monoclinic Sc4GeTe4 (C2/m, monoclinic) by Boltzmann equation in the hybrid HSE06 (remark: without scattering by electrons) => ratio of the best direction's lattice thermal conductivity to the worst's at 300 K by the Boltzmann equation in HSE06 1.60, lattice thermal conductivity in its worst direction at 300 K by the Boltzmann equation in HSE06 3.56 W/(m K), mean lattice thermal conductivity in HSE06 at 300 K 4.3 W/(m K)
trigonal BaMnTeO6 (P312, trigonal) by Boltzmann equation in the hybrid HSE06 (remark: without scattering by spins) => ratio of the best direction's lattice thermal conductivity to the worst's at 300 K by the Boltzmann equation in HSE06 2.28, lattice thermal conductivity in its worst direction at 300 K by the Boltzmann equation in HSE06 4.42 W/(m K), mean lattice thermal conductivity in HSE06 at 300 K 8.2 W/(m K)
orthorhombic La2SiN3 (Cmce, orthorhombic) by Boltzmann equation in the hybrid HSE06 (remark: without scattering by electrons; metallic, and in good metals electrons carry most of the heat; the lattice part leaves out scattering by electrons, so may be too high) => ratio of the best direction's lattice thermal conductivity to the worst's at 300 K by the Boltzmann equation in HSE06 1.86, lattice thermal conductivity in its worst direction at 300 K by the Boltzmann equation in HSE06 1.18 W/(m K), mean lattice thermal conductivity in HSE06 at 300 K 1.53 W/(m K)
trigonal Mn4Nb2O9 (P-3c1, trigonal) by Boltzmann equation in the hybrid HSE06 (remark: without scattering by spins) => ratio of the best direction's lattice thermal conductivity to the worst's at 300 K by the Boltzmann equation in HSE06 1.25, lattice thermal conductivity in its worst direction at 300 K by the Boltzmann equation in HSE06 3.51 W/(m K), mean lattice thermal conductivity at 300 K by the Boltzmann equation in HSE06 3.80 W/(m K), mean lattice thermal conductivity in HSE06 at 300 K in grains of 50 nm 2.6 W/(m K)
rhombohedral Mg2In3CrS8 (R-3m, rhombohedral) by Boltzmann equation in the hybrid HSE06 (remark: without scattering by spins) => ratio of the best direction's lattice thermal conductivity to the worst's at 300 K by the Boltzmann equation in HSE06 1.02, lattice thermal conductivity in its worst direction at 300 K by the Boltzmann equation in HSE06 6.84 W/(m K), mean lattice thermal conductivity in HSE06 at 300 K 6.92 W/(m K)
monoclinic Mn5O8 (C2/m, monoclinic) by Boltzmann equation in the hybrid HSE06 (remark: without scattering by spins) => ratio of the best direction's lattice thermal conductivity to the worst's at 300 K by the Boltzmann equation in HSE06 1.79, lattice thermal conductivity in its worst direction at 300 K by the Boltzmann equation in HSE06 9.48 W/(m K), mean lattice thermal conductivity at 300 K by the Boltzmann equation in HSE06 13.86 W/(m K)
orthorhombic CaFeOSe (Pnma, orthorhombic) by Boltzmann equation in the hybrid HSE06 (remark: without scattering by spins) => ratio of the best direction's lattice thermal conductivity to the worst's at 300 K by the Boltzmann equation in HSE06 1.38, lattice thermal conductivity in its worst direction at 300 K by the Boltzmann equation in HSE06 4.42 W/(m K), mean lattice thermal conductivity in HSE06 at 300 K 5.52 W/(m K)
AlSiTe (R-3m) by Boltzmann equation in the hybrid HSE06+D3 (remark: relaxed again to a volume 8% smaller than its try's) => ratio of the best direction's lattice thermal conductivity to the worst's at 300 K by the Boltzmann equation in HSE06 8.08, share of the lattice thermal conductivity that is tunnelling between modes at 300 K by the Boltzmann equation in HSE06 0.20 %, mean width of the phonons, as a share of their frequency, at 300 K by the Boltzmann equation in HSE06 0.46 %, lattice thermal conductivity in its worst direction at 300 K by the Boltzmann equation in HSE06 3.78 W/(m K), mean lattice thermal conductivity in HSE06 at 300 K 21.64 W/(m K)
triclinic Cu3ZnV4O14 (P1, triclinic) by Boltzmann equation in the hybrid HSE06 (remark: without scattering by spins) => ratio of the best direction's lattice thermal conductivity to the worst's at 300 K by the Boltzmann equation in HSE06 2.37, lattice thermal conductivity in its worst direction at 300 K by the Boltzmann equation in HSE06 0.97 W/(m K), mean lattice thermal conductivity at 300 K by the Boltzmann equation in HSE06 1.79 W/(m K)
tetragonal Rb2NaMnF6 (I4/mmm, tetragonal) by Boltzmann equation in the hybrid HSE06 (remark: without scattering by spins) => ratio of the best direction's lattice thermal conductivity to the worst's at 300 K by the Boltzmann equation in HSE06 1.10, lattice thermal conductivity in its worst direction at 300 K by the Boltzmann equation in HSE06 1.35 W/(m K), mean lattice thermal conductivity in HSE06 at 300 K 1.4 W/(m K)
KPt4O8 (C2/m) by Boltzmann equation in the hybrid HSE06 (remark: without scattering by spins) => ratio of the best direction's lattice thermal conductivity to the worst's at 300 K by the Boltzmann equation in HSE06 44.15, lattice thermal conductivity in its worst direction at 300 K by the Boltzmann equation in HSE06 0.72 W/(m K), mean lattice thermal conductivity in HSE06 at 300 K 18.9 W/(m K)
MgMn2(PO4)2 (P-1) by Boltzmann equation in the hybrid HSE06 (remark: without scattering by spins) => ratio of the best direction's lattice thermal conductivity to the worst's at 300 K by the Boltzmann equation in HSE06 1.58, lattice thermal conductivity in its worst direction at 300 K by the Boltzmann equation in HSE06 2.98 W/(m K), mean lattice thermal conductivity at 300 K by the Boltzmann equation in HSE06 3.78 W/(m K)